DFT results

DFT-PBEsol gives orthorhombic Ag6Cu6SbSn3 [Pmm2, orthorhombic] a longest center-to-vertex distance in the Ag coordination polyhedron of 3.071 angstrom.
DFT-r2SCAN predicts that monoclinic silver plumbite [C2/c, monoclinic] ((001)-plane biaxial strain: -1.5%) has a longest center-to-vertex distance in the Ag coordination polyhedron of 2.097 angstrom and a relative change in the (001) interplanar spacing of 1.585 %.
DFT-r2SCAN predicts that monoclinic Ag3AlCu3Sn [Pm, monoclinic] ((001)-plane biaxial strain: +3.6%) has a longest center-to-vertex distance in the Ag coordination polyhedron of 3.005 angstrom.
DFT-PBEsol predicts that orthorhombic disilver sulfide [Cmcm, orthorhombic] has a longest center-to-vertex distance in the Ag coordination polyhedron of 2.638 angstrom.
PBE+D3(BJ) gives orthorhombic Ag2ClH2P [Amm2, orthorhombic] (under 12 GPa) a longest center-to-vertex distance in the Ag coordination polyhedron of 2.675 angstrom and a relative change in volume ΔV/V0 of -19.41 %.
DFT-PBE predicts that Ag2Ni3Sn2 [C2/m] (+0.75% uniaxial strain along [010]) has a longest center-to-vertex distance in the Ag coordination polyhedron of 2.876 angstrom and an average transverse strain of -0.267 %.
DFT-PBEsol gives orthorhombic AgCoGe2 [Pmn21, orthorhombic] (under 3 GPa) a longest center-to-vertex distance in the Ag coordination polyhedron of 2.820 angstrom and a relative change in volume ΔV/V0 of -2.312 %.
DFT-PBE predicts that orthorhombic Ag6CdLi5Sn4 [Fmm2, orthorhombic] has a longest center-to-vertex distance in the Ag coordination polyhedron of 3.126 angstrom.